Computed values

compound  symmetry  case  method  remark  result
trigonal Nb₂TiPtS₈  #156  substitutional tungsten impurity at the niobium site (WNb) (site 2 of 2), 1 in 8  rev-vdW-DF2  -  density of states within about 0.4 eV of the Fermi level 0.374 states/eV per atom
Li3CeAs2  P-3m1  -  PBEsol+SOC  -  net moment 0.1 μB per atom
BaPdSnSi2  I4mm  -  TM  -  density of states within about 0.4 eV of the Fermi level 0.350 states/eV per atom
monoclinic As2Se3  P21/c  I substituting for Se (site 2 of 3), 1 in 24  r2SCAN+rVV10  doubtful: it includes the strain energy of another functional's geometry  substitution energy 0.5 eV
tetragonal BiPd₂Zr₄Sb₅  #121  -  PBEsol  doubtful  energy of mixing from Zr2PdSb3 and Zr2PdBi3 in the P-4m2 structure 18.43 meV/atom
cubic GaCoRuZr  #216  neutral antisite zirconium on the gallium sublattice (ZrGa), 32-atom cell, from the pure elements  r2SCAN  -  defect formation energy 0.9 eV
tetragonal AlFe₂Cr  #123  -  PBEsol  -  lattice constant a 2.762 Å; lattice constant c 5.720 Å
Ca3Sn  P63/m  neutral Ca interstitial, 24-atom cell, Ca-rich  r2SCAN  -  defect formation energy 3.4 eV